Computed values

Ga2AlP3 [I-4m2], +1.5% biaxial strain in the (001) plane by PBE => calculated band gap E_g 1.5 eV
Sr2ZrTiO6 [P4/mcc] by HSE03 (remark: doubtful: it includes the strain energy of another functional's geometry) => energy per atom referenced to the I4/m atomic arrangement 14.51 meV/atom
Li1 Lu2 Pt1 [Fm-3m], ε_[001] = +0.8%, uniaxial by SevenNet-l3i5 (machine-learned potential) => energy relative to the unstrained structure 0.206 meV/atom, stress along the uniaxial loading direction (positive for tension) 0.406 GPa
Fe1 Mn1 Ni6 [P4/mmm] by PBE => total magnetic moment per atom 1.2 μ_B/atom
YAlO3 [Pnma], +2% uniaxial strain along [001], other dimensions held by PBEsol => nearest-neighbor distance averaged over all atoms 1.985 Å, min. Y–1NN distance 2.262 Å, first-shell Y bond distance (max.) 2.598 Å
CeCrAsS [P4/nmm] by HSE03 => total magnetic moment per atom 0.0 μ_B/atom
Au1 Hg2 Sc1 [Fm-3m] by PBEsol => average DOS within approximately ±0.2 eV of the Fermi level 0.360 states/eV per atom, Fermi velocity averaged over the Fermi surface 7.729 10⁵ m/s
Ca2 Cr1 Ni1 O6 [P4/mmm] by PET-OMat-S (machine-learned potential) => elastic modulus C44 55.18 GPa
Mn1 Sn2 Sr1 [I4/mmm] by r2SCAN (remark: not the ground state) => average volume per atom 29 A^3/atom
tetragonal perovskite PbTiO3, ε_[110] = +3%, uniaxial by PBEsol (remark: doubtful; without LO-TO splitting) => highest phonon wavenumber at q = 0 (without LO–TO splitting) 615 cm-1; vs experiment: unstrained PbTiO3 (tetragonal, P4mm): highest zone-centre phonon = 794 cm⁻¹ (single crystal, A1(LO3) mode, Raman)
Ba1 Hf1 O6 Pb1 Zr1 [Pmmm], ε = +2% along [010], all other strain components zero by PBEsol (remark: doubtful) => hole effective mass (harmonic mean over directions) 1.546 mₑ
Ba2 O9 Sr1 Ti2 Zr1 [Cmmm] by PBE => ρ_calc 5.684 g cm⁻³, nearest-neighbor distance averaged over all atoms 2.165 Å, cell length a 5.754 Å, unit cell dimension b 17.22 Å, c lattice constant 4.087 Å